Computed values

At the r²SCAN+rVV10 level, the band of the Si-O stretch of OH bonded to Hf and Si (mixed with the torsion of OH bonded to Si; 2 modes per cell) at the reacting site after the step O-HfCl3* + H2O → O-HfCl2(OH)* + HCl (earlier: HfCl4 binds at O-H and loses Cl as HCl) on hydroxylated (101) face of α-cristobalite SiO$_{2}$ with 4.9 OH nm⁻² present as single silanols (1.6 nm² per periodic cell) (remark: not checked against measurements; the product may have lower forms) shows a surface-normal component of the infrared intensity per cell of 43 km/mol.

At the DFT-r2SCAN level, an interstitial iodine atom in TiAl$_{3}$ intermetallic in I4/mmm (lowest-energy site, I kicks out Al and occupies its site, I coordinated by 4 Ti and 8 Al, host Al displaced off-lattice, I referenced to HI with H$_{2}$ as by-product) (remark: not checked against measurements; the lowest interstitial has a host atom off its site, which may take a high barrier to reach; a lower, broken-up form of the interstitial isn't counted) shows a solution energy without ZPE correction of 5.22 eV and a ZPE-corrected solution energy of 5.24 eV.

According to r²SCAN+rVV10//rev-vdW-DF2, the reaction Rh(acac)(cod)* → Rh(cod)* + acac* on Rh(100) (acac: acetylacetonate, cod: 1,5-cyclooctadiene) (remark: this method puts whole depositions too far uphill) has an energy change of the surface reaction, each species adsorbed on its own of -0.17 eV.

At the r²SCAN on HSE06 geometries level, Ti on Hf's site next to a vacancy of O in HfSiO4 in I41/amd (charge +1, spin 1/2, about Cs symmetry, nucleus: Si with 4 O at 1.62 to 1.63 Å, 3.46 Å from the atom with the most spin) shows an atomic spin population (Voronoi partitioning) of 0.002 electrons.